First-principles data

Q: What does r2SCAN meta-GGA give for Y2NiGe6 (Cmmm)?
A: The resistivity times mean free path along worst axis is 63.0 ×10⁻¹⁶ Ω m².

Task: estimate the r²SCAN+rVV10 result for Y2ScTe4 (C2/m).
Answer: elastic constant (C44) 31.6 GPa, elastic constant (C55) 30.8 GPa, elastic constant (C66) 23.7 GPa, elastic constant (C15) -5.5 GPa, elastic constant (C25) 7.1 GPa and elastic constant (C35) 12.0 GPa